[r2SCAN] BaC2N2S2 (No. 15), neutral C vacancy defect, 28-atom cell, from the pure elements: ΔEf = 1.94 eV
[MACE-MPA-0+D3(BJ) (machine-learned potential)] body-centered tetragonal ZnO, neutral Li interstitial, under +3% of biaxial strain in the (001) plane, 32-atom cell, O-rich: ΔEf = -0.87 eV
[PBEsol] Sc4SnO8 (C2/m), neutral O vacancy (next to 2 Sc and 1 Sn), 26-atom cell, from the pure elements: ΔEf = 4.54 eV
[PBEsol] SnGe5N8 (Pm), neutral Ge vacancy (site 4 of 5), 28-atom cell, from the pure elements: ΔEf = 9.26 eV
[PET-OMat-S (machine-learned potential)] AgAl6 (No. 12), neutral Al antisite on the Ag site, 28-atom cell, Al-rich: ΔEf = -0.02 eV
[LDA] tetragonal perovskite PbTiO3, neutral H interstitial, 30-atom cell, from the pure elements (remark: doubtful: it includes the strain energy of another functional's geometry): ΔEf = 0.88 eV
[r2SCAN] LaYAl2O6 (No. 44), neutral Y antisite on the La site, 60-atom cell, from the pure elements: ΔEf = -0.06 eV
[PET-MAD-S 1.6+D3(BJ) (machine-learned potential)] Bi3Sb3SeTe8 (No. 1), neutral Se antisite on the Te site (site 1 of 8), 30-atom cell, from the pure elements: ΔEf = -0.15 eV
[rev-vdW-DF2] Sc2MnGeTe5 (No. 156), neutral Te vacancy defect (site 3 of 5), 36-atom cell, from the pure elements: ΔEf = 3.21 eV
[PBE] γ-LiAlO2, neutral Li vacancy defect, 32-atom cell, from the pure elements (remark: doubtful: it includes the strain energy of another functional's geometry): ΔEf = 5.21 eV
[SevenNet-l3i5+D3(BJ) (machine-learned potential)] Al2CTe (No. 160), neutral Al antisite on the Te site, 64-atom cell, from the pure elements: ΔEf = 0.69 eV
[r2SCAN] Cu2Sb-type MnAlGe, neutral Mn antisite on the Al site, 24-atom cell, from the pure elements (remark: doubtful: it includes the strain energy of another functional's geometry): ΔEf = 0.51 eV